r²SCAN gives trigonal Sc2CoCuSn2 in P3m1 an enthalpy of formation of -0.5 eV per atom.

r²SCAN predicts that cubic NaPd6InO8 in Pm-3 has a solar absorptance of an opaque sample of 63 %, a daylight transmittance of a 10 nm film of 40 % and an average interband ε₂ between 800 and 2500 nm of 8.8.

HSE06 predicts that NiAu2InO6 in C2/c has a calculated energy gap of 2.2 eV.

r2SCAN shifted to the HSE06 gap predicts that rhombohedral KClF6 in R-3 has a photon energy at which the direct absorption coefficient reaches 1 μm⁻¹ of 4.52 eV, a calculated absorption onset energy minus bandgap of 0.03 eV, a photon energy at which the direct absorption coefficient reaches 10 μm⁻¹ of 4.52 eV, a direct-transition absorption coefficient α(589 nm) of 0.00 per μm and an ideal solar cell efficiency for a 0.5 μm thick absorber with direct absorption only of 0.0 %.